Ta7Mn6Si8 in No. 10 by DFT (PBE) -> average volume per atom 14.2 Å³/atom
ScIn2GaO6 in No. 146, biaxial ε∥ = -3.6%, (0001) plane by DFT (LDA) -> average volume per atom 11.1 Å³/atom
Ti6AlSb in No. 187, external pressure of 7.5 GPa by CHGNet 0.3.0 (machine-learned potential) -> average volume per atom 16.4 Å³/atom
CdFeSi2O6 in No. 15 by PBE+U -> average volume per atom 12.0 Å³/atom
HfZr2TiN4 in No. 12, -1% axial strain in the [001] direction by DFT (r2SCAN) -> average volume per atom 11.3 Å³/atom
hafnium zirconate (HfZrO4) in No. 7, biaxial ε∥ = -1%, (100) plane by DFT (PBEsol) -> average volume per atom 11.4 Å³/atom
Co3NiSiGe in No. 6 by DFT (PBE) -> average volume per atom 11.2 Å³/atom
Al3PAs2 in No. 44, -2% axial strain in the [010] direction by PET-OMAD-S (machine-learned potential) -> average volume per atom 21.8 Å³/atom